- orthorhombic CdNiPd2 [Pmm2]: GGA-PBE DOS within ~0.2 eV of EF 0.942 states/eV per atom, average vF 2.756 10⁵ m/s, spin polarization P close to the Fermi level -34.80 %, highest spin moment of any atom 0.282 μ_B
- tetragonal ordered TlInI0.5Cl0.5Br [P4mm], -3.6% uniaxial strain along [110]: PW91 theoretical band gap Eg 1.40 eV
- trigonal ordered In0.75Al0.25P0.75As0.25 [P3m1], +1.5% uniaxial strain along [0001]: GLLB-SC effective mass of electrons 0.09 mₑ
- rhombohedral Li6SbBi [R-3m], +1% biaxial strain in the (0001) plane: RPBE theoretical band gap Eg 0.51 eV
- orthorhombic NiCo2Ti3Si3 [Amm2], +1.5% uniaxial strain along [100]: GGA-PBE DOS within ~0.2 eV of EF 0.712 states/eV per atom
- MgBrI [P3m1], -0.8% uniaxial strain along [11-20]: PBE+D3(BJ) lattice parameter a 3.981 Å, lattice parameter c 6.540 Å, calculated density 4.298 g/cm³, mean nearest-neighbour distance 2.762 Å, minimum first-shell coordination distance d_min of I 2.872 Å, first-shell I bond distance (max.) 2.881 Å
- RbCuF3 [Pm-3m]: LDA (VWN) DOS within ~0.4 eV of EF 0.345 states/eV per atom
- GaAl2N2P [P21]: HSE06@PBE theoretical band gap Eg 3.60 eV